Simulation summary

LDA gives ordered NbSe0.5S1.5 [Cm] a N(E) within ~0.4 eV of EF of 0.697 states/eV per atom.

r²SCAN+SOC gives Ca2Os2Si2C [C2/m] a N(E) within ~0.4 eV of EF of 0.345 states/eV per atom.